## InGaZnO<sub>4</sub> (amorphous, low density, 4.75 g/cm³), O atom (of a hydroxyl; neighbours In at 2.18 Å (which has 5 O), In at 2.26 Å (5 O), In at 2.28 Å (5 O); H at 0.999 Å; 1.0 Å from the defect) at interstitial H (charge +1; as a hydroxyl; nearest metals In at 2.5 Å, In at 2.5 Å, Zn at 2.6 Å, In at 2.7 Å and In at 2.7 Å)
HSE06 ΔSCF on r²SCAN geometries results
remark: a learned potential made the glass; without the cell's charged background, about 0.2 eV higher per unit of positive charge
core-level O 1s binding-energy shift (relative to its element's mean in the defect-free film): 1.74 eV